Simulation summary

| compound | symmetry | system | theory | remark | result |
|---|---|---|---|---|---|
| milotaite (PdSbSe) | - | relaxed using the r2SCAN functional | r2SCAN + spin-orbit coupling + Boltzmann transport with a constant mean free path | not checked against measurements | transverse orbital magnetoresistance Δρ/ρ at Bλ = 100 T nm (averaged over three axes) 2.0 %; transverse orbital magnetoresistance Δρ/ρ at Bλ = 1000 T nm (averaged over three axes) 64 %; orbital Δρ/ρ (B ∥ I, three-axis average, Bℓ = 100 T nm) 0.86 %; orbital Δρ/ρ (B ∥ I, three-axis average, Bℓ = 1000 T nm) 20 % |
| amorphous indium gallium zinc oxide with an atomic ratio of In:Ga:Zn = 10:1:1 | - | O atom (bonded to 3 In and 1 Zn; 2.83 Å from the defect) at an O vacancy (charge +2; the missing O was bonded to 2 In and 1 Zn; nearest metals In at 2.1 Å, Zn at 2.2 Å, In at 2.6 Å, In at 3.3 Å and In at 3.4 Å) | DFT (r2SCAN) | such values missed their lab check; a learned potential made the glass | NQCC C_Q for ¹⁷O 1.57 MHz; η_Q 0.26 |
| H2 interstitial in melt-quenched amorphous InGaZnO4 (quench rate: 270 K/ps) | - | average over void-adjacent sites, E_F = E_C, referenced to gas-phase H2 | HISS | a learned potential made the glass; not checked against measurements | formation energy of molecular H2 (q = 0) 0.11 eV |
| tetragonal (P42/nmc) Hf0.5Zr0.5O2 with Ce on 9.38% of the cation sites | - | stress-free, one quasi-random Zr15Hf14Ce3O64 cell | DFT (LDA) | the same calculation in r2SCAN+rVV10 missed its lab check | energy relative to the polar orthorhombic Pca2_1 phase 11.0 meV per formula unit |
| AlMe2Cl on clean Al(111) | - | molecular adsorption, coverage 0.91 nm⁻² | r2SCAN+rVV10 | this method missed its lab check | adsorption energy relative to ½ [AlMe2Cl]2 -0.19 eV |
| 4H-SiC | P63mc | Mn on C's site, 4H polytype, quasi-cubic (k) C site, charge +2, 3 unpaired electrons, Mn relaxed off the site, like an interstitial beside a vacancy, no free-carrier scattering, 1e20 defects/cm³ | PBEsol (partly with r2SCAN force constants) + T-matrix and Boltzmann transport | the same calculation in r2SCAN missed its lab check on dopants that give free carriers; the defect's scattering is probably a little low; leaves out scattering by the defect's spin or reorientation; from a small supercell, whose images affect the defect strongly | in-plane (⊥ c) lattice thermal conductivity at 300 K 128 W/(m·K); lattice contribution to the thermal conductivity in the c direction at 300 K 124 W/(m·K) |
| amorphous Ta2O5 film surface with an areal OH density of 4.7/nm² | - | MoO2Cl2 adsorbed on a full inhibitor layer of butanethiol (bound by BuSH + OH* → C4H9S* + H2O; 3.1 per nm²), 1.27 nm² periodic slab, gas held at 10 Pa | transition-state theory on optB88-vdW//r2SCAN+rVV10 | not checked against measurements; one patch of a glass that a learned potential made; the slab has a lower form; with estimated vibrations | lg θ_eq for molecular adsorption at 400 °C, with no reactions considered -7.9 |
| amorphous indium gallium zinc oxide with an atomic ratio of In:Ga:Zn = 2:2:1 | - | O atom (bonded to 2 In, 1 Ga and 1 Zn; 3.40 Å from the defect) at interstitial H (charge -1; as a hydroxyl; nearest metals In at 2.5 Å, Zn at 2.5 Å, In at 2.9 Å, Zn at 3.0 Å and In at 3.2 Å) | LAK on r2SCAN geometries | such values missed their lab check; a learned potential made the glass; metals trap two of the electrons, and in HSE06 such forms are almost never as stable as charge +1; includes a lasting rearrangement of the glass; the sign means little, as η is near 1 | NQCC C_Q for ¹⁷O 2.95 MHz |
| pseudomorphic Os on Rh(110) | - | - | RPBE | the same calculation in r2SCAN+rVV10 missed its lab check on wetting | wetting energy per atom for monolayer 1 (relative to unstrained bulk metal, negative if wetting is favorable) 0.80 eV; incremental formation energy per atom of layer 2 vs. unstrained bulk metal -0.02 eV; incremental formation energy per atom of layer 3 vs. unstrained bulk metal 0.23 eV; areal energy cost of depositing the first monolayer from the bulk metal (negative if favorable) 1.23 J m⁻²; average energy per atom to desorb the whole first monolayer as free atoms 6.79 eV; overlayer-to-subsurface energy difference per atom, E_sub − E_surf, for the first ML capped by one substrate layer -0.69 eV |
| a-Al2O3/a-InGaZnO4 stack | - | In atom (bonded to 4 O at 2.08 to 2.16 Å and 1 F at 2.30 Å; bonded to the added F; 0.6 Å into the amorphous Al2O3 from the interface) at an O vacancy with added F (charge +1; 2.3 Å into the amorphous Al2O3 from the interface) in a stack | r2SCAN ΔSCF on HSE06 geometries | atoms' shifts narrowly missed their lab check; one small model of the interface | E_B(In 3d, with defect) − E_B(In 3d, same atom without defect) 0.43 eV |
| cobalt monosilicide | P2_13, cubic | zinc substituting for cobalt | DFT (PBEsol) | not checked against measurements | defect formation energy relative to the lowest-energy Zn site at the Co-rich limit where a native defect becomes spontaneous 3.20 eV; defect formation energy relative to the lowest-energy Zn site at the Si-rich limit where a native defect becomes spontaneous 0.00 eV; relative formation energy of Zn (most stable site = 0) at chemical potentials midway between the two limits 1.16 eV |
| bare Cu(111) | - | tricarbonyl(2,3-dimethylbutadiene)ruthenium adsorbed on a full inhibitor layer of butanethiol (bound by BuSH → C4H9S* + ½ H2; 6.1 per nm²), less one molecule per cell,, 1.48 nm² cell | transition-state theory on optB88-vdW//r2SCAN+rVV10 | not checked against measurements; with estimated vibrations | log10 of the rate constant for non-dissociative desorption in s⁻¹ at 150 °C 10.2; log10 of the rate constant for non-dissociative desorption in s⁻¹ at 250 °C 11.8; log10 of the rate constant for non-dissociative desorption in s⁻¹ at 350 °C 12.8 |
| Mo(110) slab with a p(2×1) array of O adatoms in threefold-coordinated hollows (½ monolayer) | - | O atom (bonded to C, and to 2 Mo of the surface) of intact adsorbed RuCpEt(CO)2, adsorbate coverage of 0.89 per nm² | RPBE ΔSCF on r2SCAN+rVV10 geometries | not checked against measurements | core-level O 1s binding-energy shift (relative to O bonded to C in gaseous RuCpEt(CO)2, after adding the adsorbate-free surface's work function) -2.07 eV |
| Al substituting for Cu at the (211) twin boundary in θ-CuAl2 | - | 2.71 solute atoms per nm² | DFT (r2SCAN) | may include another fault beside the boundary | shortest Al–Cu interatomic distance 2.38 Å; shortest Al–Al interatomic distance 2.67 Å; QTAIM (Bader) atomic charge of the Al solute 0.85 e; solute-induced expansion normal to the boundary (relative to the clean boundary) 0.07 Å |
| C2H4 on Si(100)-(2×1) where every dimer carries one NH2 on one atom and one H on the other, the NH2 always on the same side of the row | - | coverage 0.85 per nm², reacted: 2 of its C on 1 Si, inserted into a surface bond, and in the surface 1 Si-Si bond opened | RPBE-D3//r2SCAN+rVV10 | not checked against measurements; other products may be lower | E_ads for reactive adsorption from the gas phase (negative if exothermic) -1.05 eV |
| vacancy-compensated Al-doped ZrO2 in the antipolar Pbca structure, 6.25% Al on cation sites, 1.56% V_O on O sites | - | 0 GPa, Zr30Al2O63 quasirandom supercell, single configuration | HSE06 on r2SCAN+rVV10 geometries | not checked against measurements | highest occupied electronic level measured from that of the polar Pca2_1 structure, with energies lined up at the anions -0.01 eV; lowest unoccupied level relative to that of the polar Pca21 phase, aligned at the anions 0.09 eV |